At the r2SCAN level, K3Tb2DyO6 (C2/m, #12) shows an O 2p PDOS per atom integrated over occupied states of 5.0 and an occupied O 2p band center relative to the valence band maximum of -1.05 eV.